- cubic Au(100) deposited on tetragonal NdOBr(001): r2SCAN+rVV10 shortest interfacial contact distance 3.08 Å, interface dipole Δ 0.692 eV